We ran PBEsol+SOC on UAg2Tl2Se4 (uranium silver thallium selenide) [C2/m] and found that its density of states within about 0.2 eV of the Fermi level is 0.712 states/eV per atom, its largest spin moment on one atom is 1.623 μB and its largest orbital moment on one atom, in size is 2.464 μB.
When Y4SiGeS2 [I-4m2] is calculated with r²SCAN+SOC, the density of states within about 0.2 eV of the Fermi level is 0.156 states/eV per atom.
When a (100)-oriented surface of Ti2Ta2Zn intermetallic [Fmmm] (thickness t = 3.5 Å) is calculated with GGA-PBEsol (remark: doubtful), the density of states within about 0.2 eV of the Fermi level is 1.508 states/eV per atom.
We ran GGA-PBEsol on a (11-20)-oriented surface of Sc4IrCoNi2 intermetallic [R-3m] (thickness t = 8.9 Å) and found that its density of states within about 0.2 eV of the Fermi level is 0.638 states/eV per atom.
We ran HSE03 on a sheet of Nb3S4 [P-3m1] (2 layers) and found that its density of states within about 0.2 eV of the Fermi level is 0.264 states/eV per atom.
We ran HSE12 on Ba2Pt4InSn intermetallic [P-3m1] (remark: doubtful) and found that its density of states within about 0.2 eV of the Fermi level is 0.380 states/eV per atom.
We ran r²SCAN on the (10-10) surface of ScAl2 [P63/mmc] (4.6 Å film) and found that its density of states within about 0.2 eV of the Fermi level is 0.511 states/eV per atom.
When TiNi2Si2 (titanium nickel silicide) [P4/nmm] is calculated with vdW-DF3-opt1, the density of states within about 0.2 eV of the Fermi level is 0.587 states/eV per atom.
When ScSbSe [P4/nmm] is calculated with GGA-PBEsol, the density of states within about 0.2 eV of the Fermi level is 0.403 states/eV per atom.
We ran optB88-vdW on a (110)-oriented surface of YScRuAg intermetallic [P4mm] (thickness t = 4.7 Å) and found that its density of states within about 0.2 eV of the Fermi level is 0.645 states/eV per atom.
When a (100)-oriented surface of SrNi2Si (strontium nickel silicide) [Pmmn] (thickness t = 7.9 Å) is calculated with GGA-PBEsol (remark: doubtful), the density of states within about 0.2 eV of the Fermi level is 0.523 states/eV per atom.
We ran r²SCAN on a (100)-oriented surface of CoNiSi2 (cobalt nickel silicide) [P21] (thickness t = 4.4 Å) and found that its density of states within about 0.2 eV of the Fermi level is 0.509 states/eV per atom.
When V3Au2 [I4/mmm] is calculated with TM, the density of states within about 0.2 eV of the Fermi level is 0.800 states/eV per atom.
When SrIrNiZn intermetallic [R3m] is calculated with HSEsol, the density of states within about 0.2 eV of the Fermi level is 0.381 states/eV per atom and the mean Fermi velocity is 5.555 10⁵ m/s.
We ran HSEsol on a (001)-oriented surface of Rh5In6 intermetallic [Immm] (thickness t = 13.6 Å) and found that its density of states within about 0.2 eV of the Fermi level is 0.323 states/eV per atom.
When a (100)-oriented surface of nickel disulfide (NiS2) [Pnnm] (thickness t = 9.0 Å) is calculated with GGA-PBEsol, the density of states within about 0.2 eV of the Fermi level is 0.719 states/eV per atom.
When a (11-20)-oriented surface of CoPtCu4 intermetallic [P-3m1] (thickness t = 7.8 Å) is calculated with BEEF-vdW, the density of states within about 0.2 eV of the Fermi level is 0.659 states/eV per atom, the spin polarisation near the Fermi level is -34.44 % and the largest spin moment on one atom is 1.808 μB.
When a (100)-oriented D022 vanadium trialuminide surface [I4/mmm] (thickness t = 7.5 Å) is calculated with r²SCAN, the density of states within about 0.2 eV of the Fermi level is 0.459 states/eV per atom, the spin polarisation near the Fermi level is -27.44 % and the largest spin moment on one atom is 1.573 μB.
When a (101)-oriented surface of Sr4Mg5La intermetallic [P4/mmm] (thickness t = 12.0 Å) is calculated with r²SCAN+SOC, the density of states within about 0.2 eV of the Fermi level is 1.021 states/eV per atom.
We ran GGA-PBEsol on scandium monogermanide (ScGe) [Pnma] and found that its density of states within about 0.2 eV of the Fermi level is 0.462 states/eV per atom.
We ran HSE on a (100)-oriented surface of LaNi2BiAs (lanthanum nickel bismuth arsenide) [P4/nmm] (thickness t = 6.6 Å) (remark: doubtful) and found that its density of states within about 0.2 eV of the Fermi level is 0.360 states/eV per atom.
We ran optB88-vdW on a (001)-oriented surface of IrRh2 intermetallic [I41/amd] (thickness t = 5.7 Å) and found that its density of states within about 0.2 eV of the Fermi level is 1.488 states/eV per atom.
We ran HSE on Nb6VPt [I4/mmm] and found that its density of states within about 0.2 eV of the Fermi level is 0.619 states/eV per atom.
We ran optPBE-vdW on a (001)-oriented surface of PtCuZn3 intermetallic [C2/c] (thickness t = 8.7 Å) (remark: doubtful) and found that its density of states within about 0.2 eV of the Fermi level is 0.358 states/eV per atom.